DFT results

| Formula | Case | Theory | Remark | Cl 2p3/2 binding energy (referenced to the Fermi level, calibrated to one measured line) [eV] |
|---|---|---|---|---|
| clean Si-Co-Si trilayer-terminated CoSi2(111) | Cl atom (bonded to Al, and to Si of the surface; one of 2 alike) of intact adsorbed AlMeCl2, adsorbate coverage of 0.91 per nm² | PBEsol ΔSCF on r2SCAN+rVV10 geometries | its lab check passed, but had no case like this; at best metastable, as a reacted form is lower | 199.05 |